Compound, Symmetry, System, Theory, Remark, Electrical resistivity at 300 K [μΩ cm], expt.
PdCu₃, "Pmm2, No. 25", -, DFT-PBEsol, -, 3.0, -
MgYNiCu, "F4̄3m, No. 216", -, DFT-r2SCAN, -, 21.4, -
NiPd₄Al₅, "P4/mmm, No. 123", -, DFT-PBEsol, -, 8.3, -
SrAu3Ag2, P6/mmm, -, DFT-r2SCAN, -, 14.8, -
Cu₃Te₂, "P3̄m1, No. 164", -, DFT-PBEsol, -, 17.8, -
Au3Li, Pm-3m, on the lattice of Au3Cu, DFT-r2SCAN, -, 7.8, -
Pd₂Au₂Al, "I4/mmm, No. 139", -, DFT-PBEsol, -, 6.1, -
ordered Ti₀.₅Zr₀.₅Zn, "Fm3̄m, No. 225", on the lattice of HfZrZn2, DFT-r2SCAN, doubtful, 35.1, -
Y₄PNS₂, "P2/m, No. 10", -, DFT-r2SCAN, -, 30.7, -
YPt2Ag3, Imm2, -, DFT-PBEsol, -, 24.4, -
HfAgGa2, P4/mmm, on the lattice of NbAgGa2, DFT-PBEsol, -, 12.1, -
SrZn₂Ag₃, "P6/mmm, No. 191", -, DFT-PBEsol, -, 9.0, -
Ti₃Ru, "P4/mmm, No. 123", -, DFT-PBEsol, -, 36.1, -
Y2AgSn, Amm2, -, DFT-r2SCAN, -, 43.0, -
BaPdZn₂, "R3̄m, No. 166", -, DFT-PBEsol, -, 32.5, -
Cu₃GeS₄, "I4̄2m, No. 121", on the lattice of Ag3GeS4, DFT-r2SCAN, doubtful, 125.5, -
TaTi₃C₄, "Pm3̄m, No. 221", -, DFT-PBEsol, -, 14.1, -
RhAl₃, "Cmcm, No. 63", -, DFT-PBEsol, -, 13.5, -
VZn3Ga3, R-3m, -, DFT-PBEsol, -, 13.8, -
TaZr₂C₃, "P4/nmm, No. 129", -, DFT-PBEsol, -, 35.7, -
TaB₃, "C2/m, No. 12", -, DFT-PBEsol, -, 16.8, -
TaTiZnGa, "I4̄m2, No. 119", on the lattice of ZrTiZnGa, DFT-PBEsol, -, 25.8, -
MoSiSb, I4mm, -, DFT-r2SCAN, -, 21.6, -
AlB2-type HfB2, P6/mmm, -, DFT-PBEsol, -, 4.7, resistivity 10 μΩ cm